First-principles data

| formula | system | theory | remark | result |
|---|---|---|---|---|
| BC adsorbed on Ni/Si-terminated NiSi(111) | - | rev-vdW-DF2 | - | net Bader charge of the adsorbate -2.19 e; adsorbate-induced work function change, one adsorbate per 1.16 nm² 0.05 eV; maximum harmonic vibrational wavenumber of the adsorbate 1059 1/cm |
| 3C-SiC (F-43m) with Te on 1.56% of the C sites (7.6×10²⁰ cm⁻³) | periodic array of neutral dopants, at the undoped r2SCAN lattice, no spin-orbit coupling | HSE06 on r2SCAN geometries | not checked against measurements; the Fermi level is uncertain | EF − EC 0.533 eV |
| bare Pt(111) | MoO2Cl2 adsorbed on a full inhibitor layer of butanethiol (bound by BuSH → C4H9S* + ½ H2; 5.4 per nm²), 1.67 nm² cell, gas at 10 Pa | transition-state theory on optB88-vdW//r2SCAN+rVV10 | not checked against measurements; with estimated vibrations | log10(θ) at adsorption-desorption equilibrium for the intact molecule, 400 °C, reactions ignored -8.2 |
| [Au(H2O)4]³⁺ + C3H4N2 ⇌ [Au(C3H4N2)(H2O)3]³⁺ + H2O in water | ligand, in any protonation state: imidazole | ωB97M-V/C-PCM//B3LYP-D4 with no outer waters | the same calculation in ωB97M-V/SMD missed its lab check | log10 of the stability constant at 25 °C 28.3 |